Computed values

When Fe_i in baddeleyite-type HfO2 (charge -1, spin 1/2, about C1 symmetry, nucleus: Hf with 7 O at 2.08 to 2.28 Å and 1 Fe at 2.74 Å, 2.74 Å from the atom with the most spin) is calculated with r2SCAN on HSE06 geometries (remark: hardly checked against measurements for such a metal; the orbital term is left out, and may be large; the isotropic part lacks core polarization), the isotropic ¹⁷⁷Hf hyperfine coupling a is -8.67 MHz and the axial ¹⁷⁷Hf hyperfine coupling b (A∥ = a + 2b) is -2.39 MHz.